NaBaHgBi (space group F-43m, #216) by AM05 -> calculated band gap 0.69 eV